amorphous-phase InGaZnO$_{4}$, O atom (neighbours Ga at 1.93 Å (which has 5 O), Zn at 1.94 Å (4 O), Zn at 2.13 Å (5 O), In at 2.16 Å (6 O)), quenched sample no. 6, free of defects, convolved with a 1 eV broadening function, energies calibrated on the observed peak of ZnO by r²SCAN with half a core hole (remark: such values missed their lab check; a learned potential made the glass) => O K-edge XANES onset energy at σ = 0.25 Mb 532.03 eV, E$_{centroid}$ (O K-edge XAS, 528–548 eV) 539.15 eV, O K-edge XAS peak position (1st of 4 peaks) 534.8 eV, energy of the 2nd of 4 peaks in the O K-edge XANES 536.7 eV, O K-edge photoabsorption peak location (no. 3 of 4) 540.7 eV, oxygen K-edge absorption peak energy (4th of 4 peaks) 543.7 eV